Simulation summary

With scalar-relativistic PBE0, we obtain for an isolated neutral F–Sb atom pair (lowest electronic state found, head-on collision, vs. center-of-mass energy) (remark: not checked against measurements) a turning-point distance for a collision energy of 1000 eV of 0.4853 Å and a turning-point distance for a collision energy of 3000 eV of 0.3171 Å.
With r²SCAN+rVV10, we obtain for a free-standing (100) film of 8 cation layers cut from tetragonal (P42/nmc) ZrO2 (indexed on a 3.6 × 3.6 × 5.2 Å cell, with 1 × (O replaced by NH) on each face per 37 Å² cell) (remark: not checked against measurements; it may have no barrier to the lower form; only metastable) an eff. coordination no., cation layer 1 from the surface, avg. of both faces of 5.5, an eff. coordination no., cation layer 2 from the surface, avg. of both faces of 6.4, an eff. coordination no., cation layer 3 from the surface, avg. of both faces of 7.1 and an eff. coordination no., cation layer 4 from the surface, avg. of both faces of 6.9.